First-principles data

1. pristine TiN(100), reaction Mo(C6H6)2 → C12H11Mo* + H* (by C-H scission, on the surface's metal atoms) at a full inhibitor layer of bis(dimethylamino)dimethylsilane (bound by SiMe2(NMe2)2 → SiC4H12N* + C2H6N*; 1.1 per nm²), lateral cell area 1.78 nm², under 10 Pa of gas: transition-state theory on r2SCAN+rVV10 (remark: not checked against measurements; a structure isn't fully relaxed; assumes that the H is carried off; from a constrained structure, not a true saddle; its electronic state is in doubt; with estimated vibrations) log10 of the net rate per site in s⁻¹, ignoring competing reactions (150 °C) -14.0, log10 of the net rate per site in s⁻¹, ignoring competing reactions (250 °C) -11.3, log10 of the net rate per site in s⁻¹, ignoring competing reactions (350 °C) -9.4
2. clean ruthenium (0001) surface, HfI4 adsorbed on a full inhibitor layer of acetylacetone (enol) (bound by Hacac → C5H7O2* + ½ H2; 2.5 per nm²), lateral cell area: 1.57 nm²: optB88-vdW//r2SCAN+rVV10 (remark: not checked against measurements) molecular adsorption energy (negative if bound) -0.88 eV
3. monoclinic HfO2, (Ta_Hf + H_i) complex, C1 geometry, q = 0: PBEsol at r2SCAN's lattice bond length H-Ta (at the defect) 1.775 Å
4. Mo(110)-(2×1) with 0.5 ML of O in threefold hollow sites, surface Mo atom (bonded to O and 10 Mo, and to F of the adsorbate; 1.1 Å below the adsorbate-free surface's top heavy atom; one of 4 alike) beside reacted XeF2 (split into Xe (with no bond to the surface) and 2 × F (on Mo)), areal coverage of 0.89 per square nanometer: RPBE ΔSCF on r2SCAN+rVV10 geometries (remark: its lab check passed, but had no case like this; other products may be lower) core-level Mo 3d5/2 binding energy (from the Fermi level, calibrated to one measured line) 228.07 eV, core-level Mo 3d5/2 binding-energy shift (relative to the substrate's own line) 0.17 eV
5. gaseous MoF4(NH2), name: amidotetrafluoromolybdenum: CCSD(T)//ωB97X-D3(BJ) (remark: not checked against measurements) adiabatic ionization energy 9.45 eV, vertical electron affinity 1.91 eV, adiabatic electron affinity 2.56 eV, anion vertical detachment energy 3.10 eV
6. slab model of the orthorhombic Pca21 ZrO2 (111) surface (free-standing, 5 cation layers), polar axis c, with 1 × (O²⁻ added on the positive face and O²⁻ taken off on the negative face) per 46 Å² cell: r2SCAN+rVV10 (remark: not checked against measurements; includes the effect of the field from its faces' net charge) excess energy per surface area (mean of both faces, relative to the crystal) 1.554 J/m², energy relative to the bulk monoclinic (P21/c) phase 478.7 meV per cation, energy change from the bare film (per pair of charges put on the faces, negative if favorable) -0.197 eV
7. gas-phase dissociative ionization e⁻ + InPhCl2 → InCl2⁺ + Ph + 2 e⁻: PBE0-D3(BJ)//ωB97X-D3(BJ) (remark: not checked against measurements) thermochemical threshold energy at 0 K 11.11 eV
8. the gas-phase reaction NiI2 + NH3 → NiI(NH2) + HI: transition-state theory on ωB97M-V//PBE0-D3(BJ) (remark: not checked against measurements; the saddle lies below the separated products; the barrier from the reactants' complex may be much higher) log10 of the rate per molecule in s⁻¹ under 100 Pa of the co-reactant (200 °C) -5.4, log10 of the rate per molecule in s⁻¹ under 100 Pa of the co-reactant (300 °C) -3.7, log10 of the rate per molecule in s⁻¹ under 100 Pa of the co-reactant (400 °C) -2.4
9. amorphous InGaZnO4, In atom (bonded to 5 O at 2.04 to 2.29 Å), defect-free, quenched sample 1: r²SCAN (remark: such values missed their lab check, which had only other elements; a learned potential made the glass) quadrupole coupling C_Q of ¹¹⁵In 272 MHz, field-gradient asymmetry η 0.85
10. amorphous SiO2 structure of typical density obtained via bond-switching moves, reaction Si-O + NH3 → Si-NH2 + H-O of one molecule with one Si-O bond, at one 1.64 Å bond picked for a low product, with the attacked Si bonded to 4 O, and the leaving O to 2 Si at an angle of 143° to the bond, at the transition state: r2SCAN+rVV10 (remark: the glass is a bond-switching model) Bader charge of the attacked Si 3.20 e, Bader charge of the leaving O -1.56 e, Bader charge of the molecule's N -1.51 e, Bader charge of the transferred H 0.56 e
11. 4H-SiC(0001), with one H on each top Si atom, after replacing 9.2 H per nm² by F, removal of one surface atom as SiF4(g), lateral cell area of 0.98 nm²: rev-vdW-DF2//r2SCAN+rVV10 (remark: not checked against measurements; a rebuilt layer, which a real surface needn't reach; an upper bound; on the hexagonally stacked one of this polytype's two terraces) removal energy (at the easiest site found, with any ligands taken from the surface) 8.69 eV
12. gas-phase reaction Mg(NMe2)2 → MgH(NMe2) + MeN=CH2: ωB97M(2)//PBE0-D3(BJ) (remark: not checked against measurements; the saddle lies below the separated products) activation enthalpy at 298 K (one step) 125.2 kJ/mol
13. ordered Hf0.5Zr0.5O2 (Cmmm), W_i defect: r2SCAN with HSE06 band edges (remark: a lower state may be missing; spin-orbit coupling matters here, and is left out; less sure for a partly filled d or f shell; the host's gap may be too narrow) transition level above valence band (+3/+2) 3.10 eV, transition level below conduction band (+3/+2) 2.20 eV, transition level above valence band (+2/+1) 3.57 eV, transition level below conduction band (+2/+1) 1.73 eV, transition level above valence band (+1/0) 3.92 eV, transition level below conduction band (+1/0) 1.38 eV
14. splitting of CH3OH* into CH3* + OH* on the mixed aluminum/scandium-terminated Al3Sc(111) surface: rev-vdW-DF2 (remark: not checked against measurements) reaction energy (each species adsorbed separately) -1.50 eV
15. SiH4 adsorbed on Ir(111) precovered with 3.1 acac per nm², 1.61 nm² cell, acac: acetylacetonate: r2SCAN+rVV10//rev-vdW-DF2 (remark: the layer has a lower arrangement that the search missed; the search may have missed a lower arrangement of the layer; a rough estimate, and no saddle) energy to press the molecule through the layer, relative to the gas 0.18 eV
16. aqueous [GeCl4(OH)(H2O)]⁻, octahedral, singlet: B3LYP-D4/C-PCM with no outer waters shortest bond length from Ge to Cl 2.277 Å, longest bond length from Ge to Cl 2.344 Å, bond length from Ge to hydroxide 1.840 Å, bond length from Ge to water 2.238 Å
17. Zr-O bond scission in Zr(OH)3-OSi(OH)3 (Zr silicate cluster model) by H2O2 in water without O-O bond cleavage, 3 additional explicit H₂O, etchant at 1 mol L⁻¹, path starting with binding of the new group at the metal center: r2SCAN-D4/SMD//B3LYP-D4 (remark: this method missed its lab check; the change with temperature is unreliable; the metal has fewer neighbors than in many solids, so may react far more easily than its film; the metal may hold too few waters; ωB97M-V's barriers on metals are below measured ones; forms with a further bridge, which can be much lower, were left out) log10 of the Eyring rate per bond in s⁻¹ (80 °C, 1 mol/L of etchant) 7.4
18. C (Fd-3m), N_i defect, charge 0, spin 1/2, about C2v symmetry, nucleus: C with 4 C at 1.50 to 1.55 Å, 3.54 Å from the atom with the most spin, mean of 4 alike: r2SCAN on HSE06 geometries (remark: in a test radical the isotropic part was over 25% off the all-electron value) isotropic ¹³C hyperfine coupling a 10.6 MHz, axial ¹³C hyperfine coupling b (A∥ = a + 2b) 1.26 MHz
19. HiPr-amd adsorbed on Ni-terminated δ-Ni2Si(100) (axes b < a < c), HiPr-amd: N,N'-diisopropylacetamidine: RPBE//rev-vdW-DF2 (remark: the same calculation in rev-vdW-DF2 missed its lab check) adsorption energy (negative if bound) -0.26 eV, formation energy (against CH4(g), NH3(g) and H2(g)) 7.99 eV
20. 3-layer stack of GaSe in AbbA BccB AbbA stacking, atomic planes listed from the bottom, A/B/C for anions and a/b/c for cations: r2SCAN+rVV10 (remark: not checked against measurements) mean electrostatic potential at layer 2's atoms minus layer 1's (from the bottom) -11.8 mV, electron transfer upward from layer 1 to layer 2 0.62 ×10¹² cm⁻², mean electrostatic potential at layer 3's atoms minus layer 2's (from the bottom) 11.8 mV, electron transfer upward from layer 2 to layer 3 -0.62 ×10¹² cm⁻²
21. unsupported (110) slab of rutile TiO2 (space group P42/mnm) containing 4 cation layers, nothing adsorbed on either face: HSE06 on r2SCAN+rVV10 geometries (remark: not checked against measurements; the k-mesh can miss a band edge) ionisation energy (mean of both faces) 8.46 eV, electron affinity (mean of both faces) 4.81 eV, calculated band gap (counting any surface states) 3.65 eV
22. SiClF adspecies on the Si termination of NiSi2(111): RPBE//rev-vdW-DF2 (remark: the same calculation in rev-vdW-DF2 missed its lab check) formation energy (against HF(g), SiH4(g), HCl(g) and H2(g)) -1.61 eV
23. Al (Fm-3m), (Mo_Al + V_Al) complex, in the lowest-lying minimum on its diffusion path: GGA-PBEsol (remark: this method missed its lab check) relaxation volume -10.9 Å³
24. monoclinic Ga2O3, (Li_Ga + N_O) complex, ground-state structure at each charge state q: r²SCAN (remark: the supercell may bias an open shell's anisotropy; not checked against measurements) slope of the formation energy with tensile biaxial strain in the (001) plane (charge +1, Fermi level at the valence band top) -61 meV/%, slope of the formation energy with tensile strain under uniaxial stress along [100] (charge +1, Fermi level at the valence band top) -21 meV/%
25. Si32P4O74 model of phosphosilicate glass with one phosphorus atom per eight silicon atoms, reaction P-O + NH3 → P-NH2 + H-O of one molecule with one P-O bond, for one 1.57 Å bond taken as typical, with O (linking 1 P and 1 Si at 134°) displaced from the attacked P (4-fold coordinated by O): r2SCAN+rVV10 (remark: this method missed its lab check on reaction energies; the glass is a bond-switching model; other bonds change too) reaction energy (from the free gas and the empty glass, negative if favourable) 0.19 eV
26. adatom-roughened IrAl(110) (CsCl prototype, host atoms on random lattice sites, θ = 0.75 ML), 2-sample average, 101 Å² lateral cell: LAK + Boltzmann transport (remark: the same calculation in r2SCAN missed its lab check on pure metals; a wider cell would probably scatter more) diffuseness 1 - p of electron scattering (share of drift momentum lost, 0 if specular) 0.451, added resistivity times thickness per surface of a thick film (averaged over current directions) 22.02 μΩ cm nm, added resistivity times thickness per surface of a thick film (current along [001]) 15.62 μΩ cm nm, added resistivity times thickness per surface of a thick film (current along [1-10]) 28.63 μΩ cm nm
27. amorphous Si3N4 with 4.3 NH2 and 4.3 NH per nm², reaction N-H* + Hf(NEtMe)4 → N-Hf(NEtMe)3* + HNEtMe (Hf(NEtMe)4 = tetrakis(ethylmethylamido)hafnium) at a full inhibitor layer of acetylacetone (enol) (bound by Hacac + NH2* → C5H7O2* + NH3; 3.4 per nm²), less one molecule per cell,, 1.16 nm² cell, gas at 10 Pa: transition-state theory on r2SCAN+rVV10 (remark: not checked against measurements; crowded by its periodic images; from a constrained structure, not a true saddle; its edge-sharing tetrahedra may be unusually reactive; one patch of a glass that a learned potential made; the slab has a lower form; with estimated vibrations) Arrhenius activation energy of the reaction from the adsorbed state (250 °C) 2.60 eV, log10 of the prefactor of the reaction from the adsorbed state in s⁻¹ (250 °C) 13.1, log10 of the rate constant of the reaction from the adsorbed state in s⁻¹ (250 °C) -11.9
28. TaCp(CO)3 adsorbed on Al-terminated Al3Ta(110): rev-vdW-DF2 net Bader charge on the adsorbate -2.32 e, work function change on adsorption (one adsorbate per 1.86 nm²) -0.02 eV, highest harmonic wavenumber of the adsorbate 3157 cm-1
29. vapor-phase elimination of atomic F from SnF4(AsH3) to give SnF3(AsH3): r2SCAN-D4//ωB97X-D3(BJ) (remark: not checked against measurements) bond dissociation energy at 0 K 4.58 eV
30. cleavage of the Ge–Ge bond in GeH2(GeH3)-GeH3 (Ge cluster model) by NH3 in aqueous solution, 3 extra explicit H2O, [etchant] = 1 M, direct route, no adduct: ωB97M-V/SMD//B3LYP-D4 (remark: this method missed its lab check) electronic energy of the reactant complex relative to the separated reactants -26.6 kJ/mol, electronic energy of the first intermediate relative to the separated reactants (with the bond broken and a new group on the center) 75.4 kJ/mol, electronic energy of the second intermediate relative to the separated reactants (with the bond broken and a new group on the center) 76.2 kJ/mol, electronic energy of the third transition state relative to the separated reactants (H transfer) 107.6 kJ/mol, electronic energy of the product complex relative to the separated reactants 7.1 kJ/mol
31. the reaction Rh(acac)(CO)2* → Rh(CH3C(O)CHC(CH2)O)(CO)2* + H* on Rh(111) precovered with 10.2 Si per nm², 1.57 nm² cell, acac: acetylacetonate: RPBE//rev-vdW-DF2 (remark: it binds differently on the clean surface) energy of the transition state less that on the clean surface, both relative to the gas -0.18 eV
32. dissociation step B2* → 2B* on the Si-terminated t-WSi2(112) surface: harmonic transition-state theory on optB88-vdW//rev-vdW-DF2 (remark: the same calculation in rev-vdW-DF2 missed its lab check on barriers; an adsorbed atom has sunk below the surface; the surface itself rearranges; the barrier may be too low, as DFT didn't follow the whole path) log10 of the backward rate constant in s⁻¹ (300 °C, per site at unit coverages) 1.5